At the r²SCAN level, Zn3Ga2Sn in C2/m shows an electron occupation of the 3d subshell per zinc atom of 10, a centroid of the occupied Zn 3d PDOS (EF = 0) of -7.83 eV, an electron occupation of the 4s subshell per gallium atom of 1.4, a centroid of the occupied Ga 4s PDOS (EF = 0) of -5.95 eV, an electron occupation of the 4p subshell per gallium atom of 2.4 and a centroid of the occupied Ga 4p PDOS (EF = 0) of -3.80 eV.
According to r2SCAN+U+rVV10, triclinic CrTa₂F₁₂ in P-1 has an electron occupation of the 3d subshell per chromium atom of 4.2, a centre of gravity of the occupied Cr 3d states with respect to the top of the valence band of -1.63 eV, an electron occupation of the 5d subshell per tantalum atom of 2.0, a centre of gravity of the occupied Ta 5d states with respect to the top of the valence band of -7.68 eV, an electron occupation of the 2p subshell per fluorine atom of 5.5 and a centre of gravity of the occupied F 2p states with respect to the top of the valence band of -6.27 eV.